Q: What does DFT (r2SCAN) give for NiCN2 in #194?
A: The field gradient Vzz (Ni) is 0.69 ×10²¹ V/m², the field gradient's asymmetry (Ni) is 0.00, the quadrupole coupling size (Ni) is 2.70 MHz, the highest NQR line (Ni) is 1.35 MHz, the field gradient Vzz (C) is -3.94 ×10²¹ V/m² and the field gradient's asymmetry (C) is 0.00.

Q: What does DFT (r2SCAN) give for CaNb2O6 in #12?
A: The field gradient Vzz (Ca) is 3.14 ×10²¹ V/m², the field gradient's asymmetry (Ca) is 0.07, the quadrupole coupling size (Ca) is 3.10 MHz, the highest NQR line (Ca) is 0.663 MHz, the field gradient Vzz (Nb) is -4.22 ×10²¹ V/m² and the field gradient's asymmetry (Nb) is 0.68.

Task: estimate the DFT (r2SCAN) result for Ca4Pd3Pt in #123.
Answer: field gradient Vzz (Ca) 0.27 ×10²¹ V/m², field gradient's asymmetry (Ca) 0.90, quadrupole coupling size (Ca) 0.268 MHz and highest NQR line (Ca) 0.052 MHz

Task: estimate the r2SCAN+U result for MnFe(BO3)2 in #2.
Answer: field gradient Vzz (Mn) -4.96 ×10²¹ V/m², field gradient's asymmetry (Mn) 0.18, quadrupole coupling size (Mn) 39.6 MHz, highest NQR line (Mn) 11.8 MHz, field gradient Vzz (Fe) -6.62 ×10²¹ V/m² and field gradient's asymmetry (Fe) 0.21

Q: What does r2SCAN+rVV10 give for Rb2FeGaSe4 in Fddd?
A: The field gradient Vzz (Rb) is 2.79 ×10²¹ V/m², the field gradient's asymmetry (Rb) is 0.13, the quadrupole coupling size (Rb) is 9.00 MHz, the highest NQR line (Rb) is 4.51 MHz, the field gradient Vzz (Fe) is -0.86 ×10²¹ V/m² and the field gradient's asymmetry (Fe) is 0.90.

Task: estimate the r2SCAN+rVV10 result for CsHgScBr6 in #149.
Answer: field gradient Vzz (Cs) -5.23 ×10²¹ V/m², field gradient's asymmetry (Cs) 0.00, quadrupole coupling size (Cs) 0.434 MHz, highest NQR line (Cs) 0.093 MHz, field gradient Vzz (Sc) -0.38 ×10²¹ V/m² and field gradient's asymmetry (Sc) 0.00

Task: estimate the DFT (r2SCAN) result for ZnIn in #194.
Answer: field gradient Vzz (Zn) -2.89 ×10²¹ V/m², field gradient's asymmetry (Zn) 0.00, quadrupole coupling size (Zn) 8.52 MHz, highest NQR line (Zn) 2.56 MHz, field gradient Vzz (In) 4.72 ×10²¹ V/m² and field gradient's asymmetry (In) 0.00

Q: What does r2SCAN+rVV10 give for Pb3SnTe4 in Pmn21?
A: The field gradient Vzz (Sn) is -4.18 ×10²¹ V/m² and the field gradient's asymmetry (Sn) is 0.24.

Q: What does DFT (r2SCAN) give for In6Sn2Bi in #15?
A: The field gradient Vzz (Sn) is -5.95 ×10²¹ V/m², the field gradient's asymmetry (Sn) is 0.67, the field gradient Vzz (Bi) is 6.07 ×10²¹ V/m², the field gradient's asymmetry (Bi) is 0.49, the quadrupole coupling size (Bi) is 62.0 MHz and the highest NQR line (Bi) is 10.1 MHz.

Task: estimate the r2SCAN+rVV10 result for SnBi in #69.
Answer: field gradient Vzz (Sn) 6.26 ×10²¹ V/m², field gradient's asymmetry (Sn) 0.69, field gradient Vzz (Bi) -4.93 ×10²¹ V/m², field gradient's asymmetry (Bi) 0.05, quadrupole coupling size (Bi) 50.3 MHz and highest NQR line (Bi) 8.38 MHz

Task: estimate the r2SCAN+rVV10 result for CdBi2 in C2/m.
Answer: field gradient Vzz (Cd) -2.42 ×10²¹ V/m² and field gradient's asymmetry (Cd) 0.35

Task: estimate the r2SCAN+U result for Ca2CrTaO6 in #14.
Answer: field gradient Vzz (Ca) -2.13 ×10²¹ V/m², field gradient's asymmetry (Ca) 0.30, quadrupole coupling size (Ca) 2.10 MHz, highest NQR line (Ca) 0.446 MHz, field gradient Vzz (Cr) -0.31 ×10²¹ V/m² and field gradient's asymmetry (Cr) 0.40

Q: What does DFT (r2SCAN) give for Co5ZnAl2B2 in P4/mbm?
A: The field gradient Vzz (Zn) is -0.86 ×10²¹ V/m², the field gradient's asymmetry (Zn) is 0.00, the quadrupole coupling size (Zn) is 2.55 MHz, the highest NQR line (Zn) is 0.765 MHz, the field gradient Vzz (Al) is 0.61 ×10²¹ V/m² and the field gradient's asymmetry (Al) is 0.72.

Q: What does DFT (r2SCAN) give for CaCo2SiC in #63?
A: The field gradient Vzz (Ca) is -1.34 ×10²¹ V/m², the field gradient's asymmetry (Ca) is 0.23, the quadrupole coupling size (Ca) is 1.32 MHz, the highest NQR line (Ca) is 0.281 MHz, the field gradient Vzz (Co) is 5.97 ×10²¹ V/m² and the field gradient's asymmetry (Co) is 0.56.

Q: What does DFT (r2SCAN) give for YCoGe in #62?
A: The field gradient Vzz (Ge) is -4.36 ×10²¹ V/m², the field gradient's asymmetry (Ge) is 0.44, the quadrupole coupling size (Ge) is 20.7 MHz and the highest NQR line (Ge) is 3.39 MHz.

Q: What does DFT (r2SCAN) give for SrSnSi in #12?
A: The field gradient Vzz (Sr) is 1.72 ×10²¹ V/m², the field gradient's asymmetry (Sr) is 0.30, the quadrupole coupling size (Sr) is 12.7 MHz, the highest NQR line (Sr) is 2.09 MHz, the field gradient Vzz (Sn) is -12.0 ×10²¹ V/m² and the field gradient's asymmetry (Sn) is 0.41.